We ran HSE on interstitial Fe in monoclinic HfO2 (P21/c) (charge 0, spin 1, about C1 symmetry, nucleus: O with 4 Hf at 2.16 to 2.32 Å and 1 Fe at 2.41 Å, 2.41 Å from the atom with the most spin) and found that its ¹⁷O isotropic hyperfine coupling constant is -15.0 MHz, its b(¹⁷O) in A∥ = a + 2b is -3.20 MHz, its N↑ − N↓ in the atom's Voronoi cell is 0.028 electrons, its net s-electron spin within the atom's projector augmented-wave sphere is 0.003 electrons and its p-orbital spin population in the atom's PAW sphere is 0.027 electrons. We ran PBEsol on HSE06 geometries on Zr on Si's site next to a vacancy of O in alpha-quartz SiO2 (P3221) (charge -1, spin 1/2, about C1 symmetry, nucleus: O with 2 Si at 1.60 to 1.62 Å, 3.63 Å from the atom with the most spin) and found that its ¹⁷O isotropic hyperfine coupling constant is -9.70 MHz, its b(¹⁷O) in A∥ = a + 2b is -0.67 MHz, its quadrupolar coupling constant χ of oxygen-17 is -5.11 MHz and its N↑ − N↓ in the atom's Voronoi cell is 0.026 electrons.